r2SCAN+rVV10 gives ZrOSe in P2<sub>1</sub>3, no. 198 an incompressibility of 137 GPa.

r2SCAN predicts that MnPd<sub>2</sub>Cd in P2/m, no. 10 has an incompressibility of 133 GPa.